Q: What does r2SCAN+SOC give for a neutral zirconium vacancy (14-fold site) in hexagonal Zr5AgSn3 [P63/mcm, hexagonal] (36-atom cell, from the pure elements) (remark: doubtful: it includes the strain energy of another functional's geometry)?
A: The formation energy is 2.58 eV.

Task: estimate the hybrid DFT (HSE06) result for gallium incorporated on the tin sublattice in kesterite-type Cu2ZnSnSe4 (1 in 4).
Answer: theoretical gap between filled and empty levels 0.000 eV

Task: estimate the BEEF-vdW result for a sheet of orthorhombic Fe2NiTe2 [Ibam, orthorhombic] (1 layer).
Answer: density of states within about 0.2 eV of the Fermi level 0.941 states/eV per atom, spin polarisation near the Fermi level -25.08 % and largest spin moment on one atom 2.681 μB

Q: What does DFT-PBEsol give for hexagonal GdNiAl(10-10) surface [P-62m, hexagonal] (11.8 Å film)?
A: The magnetic moment is 2.42 μB/atom.

Q: What does rVV10 give for Hf7TiC8 [P4/mmm]?
A: The density of states within about 0.4 eV of the Fermi level is 0.147 states/eV per atom.

Q: What does BEEF-vdW give for a neutral neon interstitial in monoclinic La4BiAs2 [P21/m, monoclinic] (28-atom cell, from the pure elements) (remark: doubtful: it includes the strain energy of another functional's geometry)?
A: The formation energy is 1.37 eV.

Task: estimate the hybrid DFT (HSE06) result for a neutral sulfur vacancy (site 2 of 5) in orthorhombic Mg2Pb4S5Se [Pmm2, orthorhombic] (24-atom cell).
Answer: theoretical widest gap near the Fermi level 0.559 eV and theoretical gap between filled and empty levels 0.559 eV

Task: estimate the DFT-PBEsol result for a neutral zinc vacancy (site 4 of 4) in trigonal SrCa3Zn8 [P3m1, trigonal] (36-atom cell, from the pure elements).
Answer: formation energy 1.03 eV

Task: estimate the optPBE-vdW result for the (100) surface of Y2MnAsO8 [I-4m2] (7.1 Å film).
Answer: electron affinity 4.97 eV

Q: What does DFT-PBEsol give for a neutral platinum antisite on the silicon site in tetragonal PtGaSi [P4/nmm, tetragonal] (24-atom cell, from the pure elements)?
A: The formation energy is 1.17 eV.

Task: estimate the DFT (r2SCAN) result for a neutral zinc vacancy in trigonal MgCdZnSe3 [P3m1, trigonal] (54-atom cell).
Answer: mean outward shift of the defect site's first shell of neighbours 0.026 Å and largest shift of a host atom 0.413 Å

Q: What does HSE12s give for a neutral hydrogen interstitial in orthorhombic Sr3PbTe4 [Pmmm, orthorhombic] (32-atom cell)?
A: The theoretical widest gap near the Fermi level is 1.148 eV, the theoretical gap between filled and empty levels is 1.148 eV, the net spin moment of the cell is 1 μB and the largest spin moment on one atom is 0.331 μB.

Q: What does hybrid DFT (HSE06) give for trigonal PdNiAuIn2(11-20) surface [P3m1, trigonal] (6.5 Å film) (remark: doubtful: it includes the strain energy of another functional's geometry)?
A: The surface energy is 1.00 J/m2.

Q: What does DFT-PBEsol give for a neutral native scandium interstitial in trigonal Ba3Sc2WO9 [P-3m1, trigonal] (30-atom cell, from the pure elements)?
A: The formation energy is 3.13 eV.

Q: What does rVV10 give for germanium incorporated on the selenium sublattice (site 1 of 3) in monoclinic HfSe3 [P21/m, monoclinic] (1 in 24)?
A: The density of states within about 0.4 eV of the Fermi level is 0.183 states/eV per atom.

Task: estimate the DFT-PBEsol result for Co substituting for Fe in Ca2LaFeO6 [R-3] (1 in 4) (remark: not the ground state).
Answer: net spin moment of the cell 11 μB and largest spin moment on one atom 2.298 μB